## the aqueous cleavage of the Si-O bond of Si(CH3)3-OSi(OH)3 (a cluster model of a silylated oxide or low-k film) by H2PO4⁻, 3 further explicit waters, etchant at 1 mol/L, direct path with no adduct
B3LYP-D4/C-PCM results
remark: this method missed its lab check
rise in G at 25 °C evaluated between the same two points as the ωB97M-V barrier: 121.7 kJ mol⁻¹

## aqueous [MoO2Cl(OH)2]²⁻, trigonal bipyramidal, doublet
ωB97M-V/SMD//B3LYP-D4 with no outer waters results
intrinsic atomic orbital (IAO) charge of the Mo atom: 1.65 e
partial charge of the coordinated chlorine atom in the intrinsic atomic orbital basis: -0.73 e
IAO charge q(O_oxo), mean per ligand: -0.88 e
average net charge per OH⁻ ligand from IAO population analysis: -0.58 e
highest IAO charge on any H atom: 0.374 e
electron spin population at the molybdenum centre: 0.86

## 2×1 Si(001) surface (clean except at the reaction site), band of the Si-Cl stretch of Cl bonded to Si (mixed with the motion of the slab's own bonds; one mode per cell) at the reacting site before the step Cl* + H* → HCl(g) (at neighbouring atoms of two dimers in one row (Si-Cl and Sn-H)), simulation cell of 2.4 nm²
DFT-PBEsol results
remark: not checked against measurements
surface-normal component of the infrared intensity per cell: 28 km/mol

## clean SrO-terminated (001) surface of tetragonal SrTiO3, etch step *OH + *OH → *O + H2O(g) (H2O forming from OH and a neighbouring OH; once the site has reacted with 2 HBr), cell area 1.21 nm²
RPBE//r²SCAN+rVV10 results
remark: not checked against measurements; the product is barely a minimum
desorption energy of the gaseous reaction product: 0.62 eV

## hexagonal Mg3Ir [#185], crystal structure from r2SCAN
r²SCAN + Boltzmann transport with a constant relaxation time results
remark: this method missed its lab check on Hall coefficients for a constant mean free path; the mean Hall coefficient's sign depends on the scattering that is assumed
295 K ordinary Hall coeff. (low field, B along a, − for electrons, + for holes): 0.300 ×10⁻¹⁰ m³/C
RH (ordinary, B → 0, B ∥ c, T = 295 K, negative if electron-like): 3.79 ×10⁻¹⁰ m³/C
orientationally averaged weak-field ordinary Hall coefficient at 295 K: 1.46 ×10⁻¹⁰ m³/C

## gas-phase dissociation Ge(OMe)2 → Ge(OMe) + OCH3
CCSD(T)//ωB97X-D3(BJ) results
remark: not checked against measurements
energy required to break the bond at T = 0 K: 4.04 eV

## OH-covered Cu2O(100) (5.6 bridging OH per nm²), a model for native Cu oxide, reaction O-H* + HfCl4 → O-HfCl3* + HCl, 1.43 nm² supercell, gas pressure 10 Pa
transition-state theory on optB88-vdW//r²SCAN+rVV10 results
remark: r2SCAN+rVV10 missed its lab check on sticking probabilities; with estimated vibrations
Arrhenius activation energy for reaction from the adsorbed state (250 °C): 0.80 eV
log10 of the first-order rate constant for reaction of the adsorbed species, in s⁻¹, at 250 °C: 5.5
log10 of the reverse rate constant in s⁻¹ at 250 °C: 12.5
decadic logarithm of the reaction probability per incident molecule at 250 °C: 0.0

## an isolated pair of neutral Be and Ne atoms, lowest electronic state found, spin-unrestricted
scalar-relativistic r²SCAN results
net unpaired electron count at an internuclear distance of 0.25 Å: 2
net unpaired electron count at an internuclear distance of 0.3 Å: 2
net unpaired electron count at an internuclear distance of 0.35 Å: 2
net unpaired electron count at an internuclear distance of 0.4 Å: 2
net unpaired electron count at an internuclear distance of 0.45 Å: 0.00
net unpaired electron count at an internuclear distance of 0.5 Å: 0.00

## aqueous reaction Ge(OH)3-OH + HCl (Ge-O bond cleavage), 3 more waters included explicitly, 1 mol dm⁻³ etchant with its components already associated, proceeds associatively
PBE0-D3(BJ)/SMD//B3LYP-D4 results
remark: this method missed its lab check; the change with temperature is unreliable
log10 of the reaction rate per bond in 1/s from the Eyring equation at 80 °C with the preassociated etchant complex at 1 M: 7.6

## hydrogenated amorphous silicon carbide (a-SiC:H, 42 at.% H, Si40C44H60 cell), reaction Si-C + HF → Si-F + H-C of one molecule with one Si-C bond, at one 1.91 Å bond picked for a low product, with the attacked Si bonded to 1 H and 3 C, and the leaving C to 1 H and 3 Si at angles of 101°, 103° and 131° to the bond
PBE0-D3(BJ) on r²SCAN+rVV10 geometries results
remark: not checked against measurements; the glass is a bond-switching model
energy of the pre-reaction complex relative to the gas-phase molecule and the bare glass: -0.21 eV

## SiO2 on Si0.75Ge0.25(110) pseudomorphic to Si, Si atom (bonded to 3 Si at 2.34 to 2.38 Å; 2.3 Å from the defect's centre; 2.5 Å into the Si0.75Ge0.25 from the interface) at a Si vacancy (charge -1; spin moment 1 μB; 4.5 Å into the Si0.75Ge0.25 from the interface) in a stack
PBEsol ΔSCF on HSE06 geometries results
remark: atoms' shifts narrowly missed their lab check; one small model of the interface; the frozen core made Si's shifts 12% too large in test molecules
Si 2p binding-energy shift excluding final-state screening, vs. the same atom with no defect: -0.96 eV
final-state contribution to the Si 2p core-level shift relative to the same atom without the defect: -0.21 eV

## the aqueous cleavage of the Si-O bond of Si(OSiH3)(OH)2-OSiH3 (a cluster model of SiO2) by HO2⁻ (keeping its O-O bond), 3 further explicit waters, etchant at 1 mol/L, associative path
ωB97M-V/C-PCM//B3LYP-D4 results
remark: this method missed its lab check; the change with temperature is unreliable
base-10 logarithm of the per-bond Eyring rate in s⁻¹ at 80 °C and an etchant concentration of 1 mol L⁻¹: 3.8

## one Cs atom on free-standing monolayer 1H-MoS2 with a vacancy of one Mo and three of its S neighbours (cut from the upper face), where it lands from above
r²SCAN+rVV10 results
remark: this method missed its lab check
out-of-plane position relative to the sheet centre plane: 3.46 Å

## β-Si3N4(0001) with 6.0 OH/nm² and 6.0 NH/nm², bis(ethylcyclopentadienyl)ruthenium adsorbed on a full inhibitor layer of (dimethylamino)trimethylsilane (bound by SiMe3(NMe2) + H* → SiC3H9* + C2H7N; 2.0 per nm²), less one molecule per cell,, supercell area of 1.50 nm²
r²SCAN+rVV10 results
remark: not checked against measurements; the slab has a lower form
E_ads of the molecule (negative = bound): -1.11 eV

## gaseous NiF3⁻, triplet, anion of: nickel trifluoride
ωB97X-D3(BJ) results
ZPE: 0.127 eV

## non-crystalline In-Zn oxide of metal composition In:Zn = 1:3, Zn atom (bonded to 5 O; 3.05 Å from the defect) at interstitial H (charge +1; as a hydroxyl; nearest metals Zn at 2.2 Å, Zn at 2.3 Å, In at 2.7 Å, In at 2.8 Å and Zn at 2.9 Å)
DFT-r2SCAN results
remark: not checked against measurements; a learned potential made the glass; without the cell's charged background, about 0.2 eV higher per unit of positive charge; with the core hole its sign may differ
initial-state ΔBE(Zn 1s) vs. the Zn mean in the defect-free film: 0.09 eV
Zn 1s binding energy shift in the initial-state approximation, relative to the same atom without the defect: 0.08 eV

## gas-phase reaction CH4 → CH3 + H
r²SCAN-D4//PBE0-D3(BJ) results
bond dissociation enthalpy at 298 K: 419.3 kJ mol⁻¹

## cubic GaP, point defect H_{i}, most stable geometry for each charge state
DFT-HSE06 results
remark: not checked against measurements
ε(+/−) − Ev: 1.31 eV
pressure coefficient of the (+1/-1) charge transition level with respect to the valence band edge: -30 meV/GPa
pressure derivative of the (+1/-1) level depth below the conduction-band minimum: 10 meV/GPa

## bixbyite In2O3 [Ia-3], N on O's site next to Si on In's site, charge +3, spin 1/2, on the In site with 6 O at a mean 2.19 Å, about C1 symmetry, nucleus: O with 1 Si at 1.82 Å and 3 In at 2.20 to 2.33 Å, 2.7 Å from the atom with the most spin
PBEsol on HSE06 geometries results
Fermi contact hyperfine coupling a_iso of ¹⁷O: -10.8 MHz
anisotropic ¹⁷O hyperfine coupling constant b (A∥ = a + 2b): -5.13 MHz
quadrupolar coupling constant χ of oxygen-17: -2.63 MHz
Voronoi atomic spin population ρ: 0.032 electrons

## Si0.5Ge0.5(100)-(2×1), with one H on each dimer atom, C atom (in C3H7O2; bonded to 2 H and 2 C) of reacted EtCOOH (turned into C3H7O2 (with H from the slab, on Si)), coverage 0.82 per nm²
r²SCAN ΔSCF on r²SCAN+rVV10 geometries results
remark: one random arrangement of the alloy; other products may be lower
C 1s binding energy (referenced to the vacuum level of the adsorbate-free surface, calibrated to one measured line): 289.88 eV

## H-covered Ge(001)-2×1, reaction SiHSiH3(g) + H* → SiH2(SiH3)* (insertion in a surface bond) at a surface Ge atom, 2.56 nm² cell
HSE06-D3(BJ)//r²SCAN+rVV10 results
remark: not checked against measurements; a structure isn't fully relaxed
E_rxn (product vs. separated reactants): -3.27 eV

## clean GaN(10-10) surface, reaction NH3(g) → NH2* + H* (dissociative adsorption; NH2 goes to the Al atom and H to the N atom) at two bonded surface atoms (bare Al and bare N), surface supercell of 1.32 nm²
r²SCAN+rVV10 results
remark: a state may be no true minimum
d(N-Al) of the new bond, product: 1.80 Å
d(H-N) of the new bond, product: 1.02 Å

## amorphous In-Ga oxide (In:Ga = 1:2), O atom (bonded to 2 In and 2 Ga; to 1 In and 2 Ga without the defect; 3.17 Å from the defect) at an O vacancy holding one H (charge -1; as H on metal; the missing O was bonded to 4 Ga; nearest metals Ga at 1.7 Å, Ga at 2.0 Å, Ga at 2.2 Å, Ga at 2.2 Å and Ga at 3.3 Å)
LAK on r²SCAN geometries results
remark: such values missed their lab check; a learned potential made the glass; it may ionize in a larger cell; metals trap two of the electrons, and in HSE06 such forms are almost never as stable as charge +1
electric quadrupole coupling constant C_Q of the O-17 nucleus: 4.05 MHz

## non-crystalline In-Zn oxide of metal composition In:Zn = 1:1, O atom (bonded to 1 In and 3 Zn; 3.02 Å from the defect) at an O vacancy (charge 0; the missing O was bonded to 3 In and 1 Zn; nearest metals Zn at 1.8 Å, In at 2.0 Å, In at 2.5 Å, In at 2.7 Å and Zn at 2.8 Å)
DFT-r2SCAN results
remark: not checked against measurements; a learned potential made the glass; with the core hole its sign may differ
initial-state ΔBE(O 1s) vs. the O mean in the defect-free film: 0.38 eV
O 1s binding energy shift in the initial-state approximation, relative to the same atom without the defect: 0.14 eV

## cubic Cu [#225], Ar_{i} diffusion, at rest Ar takes a site of Cu and pushes that atom out, at the highest saddle for diffusion in three dimensions, Ar next to 7 Cu
DFT-r2SCAN results
QTAIM atomic charge q(Ar): -0.18 e
volume of the Ar atom's Bader basin: 13.2 Å³

## cubic MgO [#225], point defect Mn_{i}
DFT-HSE06 results
remark: a lower state may be missing; this method missed its lab check on levels
ZPL (e⁻ capture at q = +2): 3.30 eV
reorganisation energy λ for electron capture by a centre of charge +2: 1.26 eV
mean phonon energy of the q → q − 1 electron-capture transition with q = +2: 68 meV
lower bound to the Huang-Rhys S factor for electron capture at a centre in charge state +2: 18.6
classical ΔEb for nonradiative electron capture at charge +2: 0.82 eV
luminescence band maximum for radiative capture of an electron by the defect with charge +2: 2.04 eV

## 4H-SiC(0001), with one H on each top Si atom, reaction Mo(CO)6 → Mo(CO)5* + CO, 0.98 nm² cell
ωB97M-V//r²SCAN+rVV10 results
remark: r2SCAN+rVV10 missed its lab check on barriers; on the hexagonally stacked one of this polytype's two terraces; the saddle may be that of another motion
ΔE‡ (from the adsorbed state): 1.41 eV
ETS relative to the separated reactants: 1.05 eV

## magnesium at the coincidence-lattice interface of copper (111) with the (0001) face of β-phase Si3N4, areal solute density 1/0.50 nm⁻², commensurate 9:1 surface cells, θ = 0°, ε(Si3N4) = -0.3%, -0.3%
DFT-r2SCAN results
remark: not checked against measurements; an idealized interface, with no sites tried inside the Si3N4
ΔE_seg for the most stable segregation site, bulk Cu substitutional reference (negative = attractive): -0.78 eV

## the reaction O2* → 2 O* on Rh(111) precovered with 6.0 Cl per nm², 1.01 nm² cell
RPBE//rev-vdW-DF2 results
remark: not checked against measurements
ΔE_rxn (species adsorbed separately): -1.89 eV

## B-doped wurtzite Ga0.75Sc0.25N with B on 8.33% of cation sites, no applied stress, one SQS realization with cell contents Ga32Sc12B4N48
DFT (LDA) results
remark: not checked against measurements
static relative permittivity εr normal to c at constant strain: 11.57
c-axis static dielectric constant, strain-clamped: 13.08

## interstitial H near the a-Al2O3/a-InGa3Zn2O8 interface, 1.4 Å from interface 2 in a-InGa3Zn2O8, bonded to 1 O for q = +1 and to 2 Ga for q = -1
DFT-HSE06 results
remark: one site in one model; this method missed its lab check
effective correlation energy U_eff at charge state 0: -3.42 eV

## interstitial O2 in a-InGaZnO with In:Ga:Zn = 3:2:1, adjacent to a void, where the charge 0 state is a triplet O2 molecule with no metal bound to either O, Fermi energy at the conduction band edge, relative to gaseous O2
HSE06 (relaxed in HSE06) results
remark: a learned potential made the glass; not checked against measurements, and a related check on crystals missed; without dispersion; one site in one model; includes a lasting rearrangement of the glass
formation energy at charge -2: 0.32 eV